Calculated properties

[r²SCAN] Fe4ZnGe in No. 12: site moments (Zn) = -0.06 μB, site moments (Ge) = -0.04 μB
[r²SCAN+rVV10] BaPuO2(TeO3)2 in No. 12: site moments (Pu) = 1.68 μB